First-principles data

DFT-r2SCAN predicts that hexagonal NbSi2(0001) surface (4.4 Å film) (remark: doubtful: it includes the strain energy of another functional's geometry) has a surface energy σ of 2.23 J m-2.

DFT-PBEsol gives the (010) surface of Al4PAs3 (Cm) (6.0 Å film) a surface energy σ of 0.82 J m-2.

DFT-r2SCAN predicts that hexagonal WZrN2(11-20) surface (No. 187) (7.3 Å film) (remark: doubtful: it includes the strain energy of another functional's geometry) has a surface energy σ of 1.01 J m-2.

Tersoff (force field) predicts that the (11-20) surface of CSi3 (R3m) (9.9 Å film) has a surface energy σ of 1.09 J m-2.

MACE-MPA-0 (machine-learned potential) predicts that the (010) surface of HfTiSiGe (Pm) (9.2 Å film) has a surface energy σ of 1.66 J m-2.

LDA (VWN) predicts that orthorhombic TiZrSi4(010) surface (No. 59) (7.2 Å film) (remark: doubtful: it includes the strain energy of another functional's geometry) has a surface energy σ of 1.87 J m-2.

PET-OMAD-S (machine-learned potential) predicts that ZrGa2-type Al2Ti(100) surface (5.9 Å film) has a surface energy σ of 1.85 J m-2.

DFT-PBEsol predicts that zinc-blende GaSb(110) surface (No. 216) (10.8 Å film) has a surface energy σ of 0.57 J m-2.